Computed values

With r²SCAN, we obtain for KNaReH9 (Pnma) a hole mass (along b) of 8.9 m_e, a hole mass (along c) of 16 m_e and a hole mass (along a) of 17 m_e.